Calculated properties

V2CrCN2 (space group P3m1) by r2SCAN => shear modulus 262 GPa, Young's modulus 631 GPa
SnIn2CdSb4 (space group P2221) by r2SCAN+rVV10 => shear modulus 21 GPa, Young's modulus 55 GPa
Al3MnCa2 (space group R-3m) by r2SCAN => shear modulus 50 GPa, Young's modulus 116 GPa
NaFe4In2SbO12 (space group P21/c) by r2SCAN+U => shear modulus 70 GPa, Young's modulus 185 GPa
WCr3O6 (space group R3) by r2SCAN+U => shear modulus 97 GPa, Young's modulus 254 GPa
VSnO4 (space group Cmmm) by r2SCAN+U => shear modulus 117 GPa, Young's modulus 301 GPa
BNO4 (space group Cc) by r2SCAN+rVV10 => shear modulus 9 GPa, Young's modulus 25 GPa
Sn2ClF3 (space group P213) by r2SCAN => shear modulus 9 GPa, Young's modulus 23 GPa
Cu3O4 (space group P-1) by r2SCAN => shear modulus 20 GPa, Young's modulus 54 GPa
Zr6N7 (space group Cmcm) by r2SCAN => shear modulus 132.5 GPa, Young's modulus 336 GPa
Mn6Nb6GeSi5 (space group P-62m) by r2SCAN => shear modulus 104 GPa, Young's modulus 255 GPa
Pt2K4Rb5C4I5 (space group C2/m) by r2SCAN+rVV10 => shear modulus 10 GPa, Young's modulus 25 GPa
ZnIr4Zr (space group P4/mmm) by r2SCAN => shear modulus 129 GPa, Young's modulus 333 GPa
Na2CuO2 (space group Immm) by r2SCAN+U => shear modulus 26 GPa, Young's modulus 70 GPa
MoW2MgN6 (space group R3m) by r2SCAN => shear modulus 222 GPa, Young's modulus 542 GPa
Fe3Ag4LiF14 (space group R-3m) by r2SCAN => shear modulus 24 GPa, Young's modulus 64 GPa